Calculated properties

MgCu4Sn (space group F-43m), (111) surface by learned potential, on a structure that it relaxed and DFT didn't -> H adsorption energy from a machine-learned potential (structure relaxed with the same potential) -0.74 eV, CH$_3$ adsorption energy from relaxation with a machine-learned potential 0.27 eV, adsorption energy difference E$_{ads}$(H) − E$_{ads}$(CH$_3$) from MLIP relaxations -1.00 eV